Calculated properties

formula	space group	functional	result
La₃RhNTe	P2₁/m, No. 11	r2SCAN+rVV10	average Bader volume per La atom 26.3 Å^3; average Bader volume per Rh atom 34.7 Å^3; average Bader volume per N atom 16.4 Å^3; average Bader volume per Te atom 49.6 Å^3
K₃Fe(CN)₆	P2₁/c, No. 14	r2SCAN meta-GGA	N 2p electron count per atom (filled states) 3.7; centroid of the occupied N 2p PDOS (E_VBM = 0) -2.72 eV
Ca₄PBr₅	C2/m, No. 12	r2SCAN+rVV10	P 3p electron count per atom (filled states) 5.1; centroid of the occupied P 3p PDOS (E_VBM = 0) -0.74 eV; Br 4p electron count per atom (filled states) 5.7; centroid of the occupied Br 4p PDOS (E_VBM = 0) -3.45 eV
Rb₂NaTlP₂	Ibam, No. 72	r2SCAN+rVV10	convex hull distance ΔE_hull 15 meV atom⁻¹; atomisation energy per atom 2.46 eV per atom; D_calc 4.34 g/cm3; ΔEf with SOC -0.418 eV per atom
ScPd6Cu5	Cmmm	r2SCAN meta-GGA	formation energy from the elements -0.3 eV per atom
TlZnScCl₆	P-31c, No. 163	r2SCAN+rVV10	Tl 6s electron count per atom (filled states) 2.0; centroid of the occupied Tl 6s PDOS (E_VBM = 0) -2.70 eV; Tl 6p electron count per atom (filled states) 0.7; Zn 3d electron count per atom (filled states) 10; centroid of the occupied Zn 3d PDOS (E_VBM = 0) -5.42 eV; Sc 3d electron count per atom (filled states) 1.5
Fe₂NiCu	P4mm, No. 99	r2SCAN meta-GGA	average Bader volume per Fe atom 11.5 Å^3; average Bader volume per Ni atom 11.4 Å^3; average Bader volume per Cu atom 11.5 Å^3
YIr₂Al₃	P6/mmm, No. 191	r2SCAN meta-GGA	elastic modulus c11 245 GPa; elastic modulus c12 87.1 GPa; elastic modulus c13 100 GPa; elastic modulus c33 353 GPa; elastic modulus c44 80.7 GPa
MnFe3S4	P-43m	r2SCAN meta-GGA	bulk modulus K 37 GPa
C₃₄H₃₀N₂NiO₁₂	P-1, No. 2	r2SCAN+rVV10	size of the Ni NMR quadrupolar coupling CQ 17.8 MHz; highest Ni NQR frequency 8.95 MHz
MgHfFe₄	F-43m, No. 216	r2SCAN meta-GGA	Js 1.11 T; spin polarisation P(EF) -68 %
In₂Nb₆VCl₁₈	R-3, No. 148	r2SCAN+U shifted to the HSE06 gap	computed absorption onset relative to the band gap 0.09 eV; direct absorption onset at α = 10 μm⁻¹ 1.40 eV; absorption coefficient at 589 nm from direct transitions 2.0 per μm; ideal solar cell efficiency η (thickness L = 0.5 μm, direct absorption) 26.0 %
Mg₂ZrO₄	C2/m, No. 12	r2SCAN meta-GGA	elastic modulus c46 33.0 GPa
CaRu₂SiP	I4mm, No. 107	r2SCAN meta-GGA	distance between the nearest ruthenium and phosphorus atoms 2.32 angstrom; distance between the nearest ruthenium and silicon atoms 2.36 angstrom; distance between the nearest calcium and ruthenium atoms 3.15 angstrom
La₂Ni₃Si₆	Cmmm, No. 65	r2SCAN meta-GGA	elastic modulus c11 232 GPa; elastic modulus c12 84.9 GPa; elastic modulus c13 62.3 GPa; elastic modulus c22 248 GPa; elastic modulus c23 82.0 GPa; elastic modulus c33 199 GPa
Y₂Ir₄AlSn₃	P-4m2, No. 115	r2SCAN meta-GGA	Sn 5s electron count per atom (filled states) 1.3; occupied Sn 5s band center relative to the Fermi level -8.45 eV; Sn 5p electron count per atom (filled states) 2.8; occupied Sn 5p band center relative to the Fermi level -3.80 eV